{"formula": "Ru(0001) slab with an ordered (2×2) overlayer of O adatoms in threefold hcp positions (¼ monolayer)", "case": "surface Ru atom (bonded to 9 Ru, and to P of the adsorbate; 1.1 Å below the adsorbate-free surface's top heavy atom) beside intact adsorbed PCl3, at a coverage of 0.99/nm²", "xc": "r2SCAN ΔSCF on r2SCAN+rVV10 geometries", "remark": "its lab check passed, but had no case like this; at best metastable, as a reacted form is lower", "core-level Ru 3d5/2 binding energy (from the Fermi level, calibrated to one measured line) [eV]": 279.60, "core-level Ru 3d5/2 binding-energy shift (relative to the substrate's own line) [eV]": -0.39, "initial-state part of the Ru 3d5/2 shift (relative to the substrate's own line) [eV]": -0.54, "final-state (screening) part of the Ru 3d5/2 shift (relative to the substrate's own line) [eV]": 0.15}